Simulation summary

- Zr3Al intermetallic (Pm-3m), Al-on-Zr antisite (Al_Zr): r2SCAN + dilute-defect thermodynamics (remark: not checked against measurements) effective formation energy at low temperature (stoichiometric crystal) 0.86 eV
- bare Cu(111) surface, reaction HfCp(NMe2)3 → C11H22HfN3* + H* (by C-H scission; HfCp(NMe2)3 = (cyclopentadienyl)tris(dimethylamido)hafnium) at a full inhibitor layer of pyrrole (bound by pyrrole → C4H4N* + ½ H2; 4.0 per nm²), supercell area of 1.48 nm²: r2SCAN+rVV10 (remark: an unconfirmed saddle; the inhibitors move aside, over an unknown barrier) reacting C-H distance at the transition state 1.72 Å, reacting H-Cu distance at the transition state 1.86 Å, reacting C-Cu distance at the transition state 3.39 Å